DFT results

Formula  System  Theory  Metastable transition level above valence band (0/-1) [eV]  Metastable transition level below conduction band (0/-1) [eV]  Metastable transition level above valence band (-1/-2) [eV]  Metastable transition level below conduction band (-1/-2) [eV]
monoclinic hafnium dioxide  yttrium-copper pair (Y_{Hf}–Cu_{i})  HSE06  5.19  0.50  4.86  0.83